Computed values

Compound & Space group & Case & Functional & Hole effective mass (harmonic mean over directions) [m0] \\
\hline
NaCl-type strontium monotelluride & - & under biaxial strain of +1.5% in the (001) plane & WC & 0.336 \\
Mo$_4$SSe$_5$Te$_2$ & Pm & - & PBE+rVV10L & 1.140 \\